First-principles data

crystal; space group; case; method; remark; formation energy per atom [eV per atom]
Co4InS8; F-43m; -; LDA; doubtful: it includes the strain energy of another functional's geometry; -0.6
HfTiVSe6; Cm; -; vdW-DF-cx; doubtful: it includes the strain energy of another functional's geometry; -1.1
Ta4Pt; I4/m; -; TM; doubtful: it includes the strain energy of another functional's geometry; -0.3
AgCuAl2Se4; Amm2; -; PBEsol+D3(BJ); -; -0.4
VNi2Te3; P21/m; -; SOGGA; doubtful: it includes the strain energy of another functional's geometry; -0.3
HfZr2S3Se3; Cm; sheet, 1 layer; r²SCAN+D3(BJ); -; -1.6
Y5LuRu4Ni2; I4/mmm; -; HSE; -; -0.5
Na5InO4; Pmmn; -; PBEsol+D3(BJ); doubtful: it includes the strain energy of another functional's geometry; -1.5
Co8NiAg; P3m1; -; r²SCAN+rVV10; doubtful: it includes the strain energy of another functional's geometry; 0.1
YAgS2; C2/m; -; GGA-PBEsol; -; -1.4
Ga3Fe5N; I4mm; -; r²SCAN; doubtful: it includes the strain energy of another functional's geometry; 0.1
CoRu3Ni2Ga6; I4mm; -; TM; doubtful: it includes the strain energy of another functional's geometry; -0.4